| Formula | System | Theory | Remark | Thermochemical threshold energy at 0 K [eV] |
|---|---|---|---|---|
| gas-phase dissociative ionization e⁻ + NiH(dmap) → NiH⁺ + dmap + 2 e⁻ | dmap: 1-dimethylamino-2-propoxo | r2SCAN-D4//ωB97X-D3(BJ) | not checked against measurements | 12.29 |
| gas-phase ion-pair formation e⁻ + WO2(OH)(OtBu) → WO2(OH)⁻ + OtBu⁺ (rearranged) + e⁻ | - | PBE0-D3(BJ)//ωB97X-D3(BJ) | not checked against measurements | 8.62 |
| the gas-phase dissociative electron attachment e⁻ + MoCl(PMe3)2 → MoCl(PMe3)⁻ + PMe3 | - | r2SCAN-D4//ωB97X-D3(BJ) | not checked against measurements | 0.67 |
| reaction PClBr$_2$(g) + e⁻ → PBr$_2$⁺(g) + Cl⁻(g) + e⁻ | - | r2SCAN-D4//ωB97X-D3(BJ) | not checked against measurements | 8.07 |
| gas-phase dissociative electron attachment e⁻ + ZrCl3(NMe2) → ZrCl2(NMe2) + Cl⁻ | - | r2SCAN-D4//ωB97X-D3(BJ) | not checked against measurements | 1.45 |
| PdO + Br⁻ channel of DEA to gaseous PdOBr | - | B2GP-PLYP-D3(BJ)//ωB97X-D3(BJ) | not checked against measurements | -0.65 |
| gas-phase ion-pair formation e⁻ + CoH(chd) → CoH⁻ + chd⁺ + e⁻ | chd: 1,3-cyclohexadiene | r2SCAN-D4//ωB97X-D3(BJ) | not checked against measurements; a ground state's spin is unsure | 9.04 |
| gas-phase dissociative electron attachment e⁻ + Mo(EtCp)(CO)(NO) → Mo(EtCp)(NO)⁻ + CO | - | PBE0-D3(BJ)//ωB97X-D3(BJ) | not checked against measurements; the double hybrid and the other functionals disagree | 0.94 |